Simulation summary

- ErCu₄Ag(111) (F4̄3m): BEEF-vdW, on RPBE's structures OH adsorption energy (BEEF-vdW) -1.63 eV, Cl adsorption energy (BEEF-vdW) -2.27 eV, BEEF-vdW adsorption energy difference E_ads(Cl) − E_ads(OH) -0.65 eV
- ThCo₂Ni₃(010) (Cmmm): BEEF-vdW, on RPBE's structures OH adsorption energy (BEEF-vdW) -1.86 eV, Cl adsorption energy (BEEF-vdW) -2.63 eV, BEEF-vdW adsorption energy difference E_ads(Cl) − E_ads(OH) -0.78 eV